At the GGA-PBE level, the (001) surface of iridium monosilicide (P2_13) (4.7 Å thick layer) shows an E_vac − E_VBM of 4.77 eV. At the GGA-PBE level, a 2D sheet of ZrSn3Se8 shows an E_vac − E_VBM of 6.04 eV.